Calculated properties

formula	space group	system	theory	result
FeCoAl	P3m1	neutral Fe vacancy (8-fold site), 36-atom cell	GGA-PBEsol	electronic density of states near the Fermi level (within about 0.4 eV) 0.788 states/eV per atom; DOS spin polarization near EF -12.93 %; maximum site-projected spin moment 2.567 μB
Y-Co-Ga compound Y2Co2Ga	#127	neutral Ga vacancy, 30-atom supercell	HSEsol	electronic density of states near the Fermi level (within about 0.4 eV) 0.494 states/eV per atom; DOS spin polarization near EF -11.58 %; total spin magnetic moment of the cell 13.88 μB; maximum site-projected spin moment 1.795 μB
La-Sc-Pt compound LaScPt2	#123	-	r²SCAN	electronic density of states near the Fermi level (within about 0.4 eV) 0.727 states/eV per atom
CaFe2Ni3	P6/mmm	Hf substituting for Ca, 1 in 6	GGA-PBEsol	electronic density of states near the Fermi level (within about 0.4 eV) 0.873 states/eV per atom; DOS spin polarization near EF -57.86 %; maximum site-projected spin moment 2.661 μB
hafnium tantalum niobium carbide Hf3Ta2NbC6	#2	-	rev-vdW-DF2	electronic density of states near the Fermi level (within about 0.4 eV) 0.276 states/eV per atom
Y-Pt-Zn compound Y2PtZn5	#11	neutral Zn vacancy (7-fold site), 32-atom supercell	GGA-PBEsol	electronic density of states near the Fermi level (within about 0.4 eV) 0.515 states/eV per atom
calcium platinum zinc silicide Ca2Pt3ZnSi4	#21	Sb replacing Si (site 1 of 3), substitution level 1/12	HSE	electronic density of states near the Fermi level (within about 0.4 eV) 0.317 states/eV per atom
Mg-Y-Ir compound MgYIr4	#216	-	HSE12s	electronic density of states near the Fermi level (within about 0.4 eV) 0.616 states/eV per atom